Crystal & Space group & System & Method & Pair binding energy (Al$_{Hf}$′ + N$_{O}^{••••}$ ⇌ (Al$_{Hf}$–N$_{O}$)$^{•••}$, positive if bound) [eV] & Pair binding energy (Al$_{Hf}$′ + N$_{O}$′ ⇌ (Al$_{Hf}$–N$_{O}$)′′, positive if bound) [eV] \\
\hline
monoclinic HfO$_{2}$ & P2$_{1}$/c, #14 & (Al$_{Hf}$–N$_{O}$) defect complex & PBE0 & 3.18 & -0.32 \\